DFT results

formula	case	method	remark	lower limit of the common logarithm of the W(110)-to-Si3N4 uptake-rate ratio at 250 °C	upper limit of the log10 uptake-rate ratio W(110)/Si3N4 at 250 °C
adsorbate-free W(110) against non-crystalline Si3N4 with 4.3 NH2 and 4.3 NH per square nanometre	initial uptake of HfCl4 after the inhibitor dichlorodimethylsilane (100 Pa; a layer with a one-molecule gap in each cell wherever it stays), at 10 Pa precursor	transition-state theory on optB88-vdW//r2SCAN+rVV10 (no better than guessing on published processes)	r2SCAN+rVV10 missed its lab check on sticking probabilities; first steps on ideal surfaces, not a film's selectivity; one patch of a glass that a learned potential made; the limits are for a further step that takes 1 s or no time; the slab has a lower form; this approach missed its lab check on selectivity; uptake on Si3N4 is rough; uptake on W(110) may be too high	0.0	1.4